Q: What does r2SCAN give for Ba2Sr (Cm)?
A: The Ba 5p PDOS per atom integrated over occupied states is 6.0 and the E_F-referenced center of mass of the occupied Ba 5p partial DOS is -14.65 eV.

Q: What does r2SCAN+U give for Pu7GeCl12 (R-3)?
A: The magnitude of the spin contribution to the germanium magnetic moment in the presence of SOC is 0.17 μB and the total m_s (with SOC) is 39.02 μB per formula unit.